Simulation summary

Al1 Ga1 Ir2 Mg1 Ni1 Zr3 in No. 6; optB88-vdW (remark: doubtful: it includes the strain energy of another functional's geometry); energy relative to the composition-weighted average of MgZr3Ir2NiAl2 and MgZr3Ir2NiGa2 in their Amm2 forms: -0.314 meV atom⁻¹